Computed values

Formula, Space group, Functional, Result
TaBaCsS4, P21/m, r²SCAN+rVV10, electric field gradient Vzz at Cs 3.17 ×10²¹ V/m²; EFG asymmetry (Cs) 0.36; absolute value of the nuclear quadrupole coupling constant of cesium 0.263 MHz; highest ν_NQR(Cs) 0.056 MHz; electric field gradient Vzz at Ba -6.46 ×10²¹ V/m²; EFG asymmetry (Ba) 0.83
Al2Zn5Au5, R-3m, r²SCAN, ρλ along the worst axis 18.8 ×10⁻¹⁶ Ω m²